Calculated properties

| Compound | Symmetry | System | Functional | Remark | Result |
|---|---|---|---|---|---|
| trigonal LaHfSbO₆ (11-20) surface | No. 149 | 5.4 Å film | HSEsol | - | calculated band gap 4.20 eV |
| monoclinic Ag₂AlTe₃ (010) surface | No. 9 | 19.9 Å film | r²SCAN+SOC | doubtful: it includes the strain energy of another functional's geometry | surface energy 0.36 J/m² |
| monoclinic IrInO₄ (001) surface | No. 14 | 10.5 Å film | TASK | - | density of states within about 0.2 eV of the Fermi level 0.374 states/eV per atom |
| orthorhombic YCo₂In | No. 51 | point defect Cd_In, 1 in 8 | PET-OMat-S (machine-learned potential) | - | substitution energy 0.20 eV |
| Heusler TiCo₂Al | No. 225 | point defect Ta_Co, 1 in 16 | v2-sregTM | - | density of states within about 0.4 eV of the Fermi level 0.470 states/eV per atom; spin polarisation near the Fermi level 40.87 %; net spin moment of the cell 9.936 μB; largest spin moment on one atom 0.935 μB |
| orthorhombic strontium selenite | No. 62 | point defect Sb_Se, 12.5% Sb | r²SCAN+rVV10 | - | net spin moment of the cell 1 μB; largest spin moment on one atom 0.218 μB |
| trigonal Mg₃Ru₃Ga₂B | No. 157 | point defect In_Ga, 1 in 6 | r2SCAN meta-GGA | - | density of states within about 0.4 eV of the Fermi level 0.532 states/eV per atom |
| orthorhombic WCrO₄ (010) surface | No. 65 | 13.4 Å film | SevenNet-l3i5 (machine-learned potential) | not the ground state | surface energy 0.69 J/m² |
| TiBi4 | P4/mcc | (100) surface, 13.9 Å film | GGA-PBEsol | - | surface energy 0.30 J/m² |
| monoclinic Cd₅Hg₂Te₇ | No. 8 | point defect As_Te (site 3 of 7), 1 in 21 | r2SCAN meta-GGA | - | calculated widest gap near the Fermi level 0.378 eV; calculated gap between filled and empty levels 0.000 eV |
| tetragonal YPt₂Cu₂ (100) surface | No. 139 | 3.7 Å film | r²SCAN+SOC | doubtful | density of states within about 0.2 eV of the Fermi level 0.537 states/eV per atom |
| trigonal Co₂Ni₇ (11-20) surface | No. 162 | 6.4 Å film | GGA-PBEsol | - | density of states within about 0.2 eV of the Fermi level 1.391 states/eV per atom; spin polarisation near the Fermi level -75.28 %; largest spin moment on one atom 1.819 μB |
| rhombohedral potassium sulfhydrate (KHS) | R3m | rubidium on the potassium site, 1-in-12 replacement | DD-RSH-CAM | - | calculated widest gap near the Fermi level 6.224 eV; calculated gap between filled and empty levels 6.224 eV |
| orthorhombic Nb₂TiVO₈ | No. 65 | - | GGA-PBEsol | - | density of states within about 0.4 eV of the Fermi level 0.457 states/eV per atom; spin polarisation near the Fermi level 55.17 %; shear modulus (Hill average) 98.10 GPa; Young's modulus (Hill average) 257.5 GPa; largest spin moment on one atom 1.430 μB; Poisson's ratio (Hill average) 0.312 |
| monoclinic Hf₃Zr₂SSe₉ | No. 8 | - | PET-OMat-S+D3(BJ) (machine-learned potential) | - | shear modulus (Hill average) 28.31 GPa; Young's modulus (Hill average) 68.70 GPa; Poisson's ratio (Hill average) 0.213 |
| rhombohedral Sn₃GeSi₆ | No. 160 | point defect Al_Sn (site 2 of 3), 1 in 12 | r2SCAN meta-GGA | - | substitution energy -0.13 eV |
| tetragonal V₄W₅ (110) surface | No. 139 | 13.0 Å film | DFT-LDA | - | work function 5.07 eV |
| Ba2Rh3IrSn4 | P-4m2 | neutral Rh vacancy (4-fold site), 30-atom cell, from the pure elements | GGA-PBEsol | - | defect formation energy 0.81 eV |
| orthorhombic Au₂Zn₃ | No. 43 | - | r²SCAN+D4 | - | density of states within about 0.2 eV of the Fermi level 0.237 states/eV per atom |
| rhombohedral Ca₄N₂ClI | No. 166 | point defect C_N, 1 in 8 | MACE-MPA-0 (machine-learned potential) | - | substitution energy 3.45 eV |
| monoclinic Cu₂ZrSSeTe (001) surface | No. 12 | 7.0 Å film | HSEsol | - | calculated band gap 1.02 eV |
| tetragonal Cd₇S₅Se₂ | No. 119 | point defect Seᵢ⁰, 28-atom cell, from the pure elements | DFT-LDA | doubtful: it includes the strain energy of another functional's geometry | defect formation energy 1.36 eV |
| orthorhombic MnCo₃Ga₂ | No. 65 | - | r2SCAN meta-GGA | - | density of states within about 0.4 eV of the Fermi level 0.675 states/eV per atom; spin polarisation near the Fermi level -6.75 %; largest spin moment on one atom 3.361 μB |
| hexagonal CaPd₂Ga₃ | No. 191 | point defect Zn_Ga, 1 in 18 | HSE03 | - | density of states within about 0.4 eV of the Fermi level 0.367 states/eV per atom |